DFT results

* amorphous HfO2 with 6.7 OH per nm², surface Hf atom (bonded to 6 O, and to Cl of the adsorbate; 3.3 Å below the adsorbate-free surface's top heavy atom) beside intact adsorbed SiMe3Cl, coverage 0.84 per nm²: r2SCAN ΔSCF on r2SCAN+rVV10 geometries (remark: its lab check passed, but had no case like this; one small patch, and a learned potential made the glass; its calibration, in a metal, may not carry over; less sure for a transition metal in a compound) Hf 4f7/2 XPS peak position on a binding-energy scale zeroed at the adsorbate-free surface's vacuum level and calibrated with one measured line 20.79 eV